First-principles data

B2GP-PLYP-D3(BJ)//ωB97X-D3(BJ) gives gaseous Co(tBu-dad)2⁺ (triplet, cation of: bis(1,4-di-tert-butyl-1,4-diazabutadiene)cobalt) a quintet-state electronic energy with respect to the triplet state of 0.27 eV.